First-principles data

We ran DFT (r2SCAN) on the (Si<sub>Hf</sub> + Li<sub>i</sub>) complex in monoclinic HfO<sub>2</sub> (space group P2<sub>1</sub>/c) (q = +1) and found that its Bader charge of one O atom 3.0 Å from the defect center is -1.34 e, its Bader charge of one Hf atom 3.2 Å from the defect center is 2.64 e, its Bader charge of one Hf atom 3.3 Å from the defect center is 2.67 e, its Bader charge of one Hf atom 3.4 Å from the defect center is 2.64 e, its Bader charge of one Hf atom 3.5 Å from the defect center is 2.66 e and its Bader charge of one Hf atom 3.6 Å from the defect center is 2.64 e.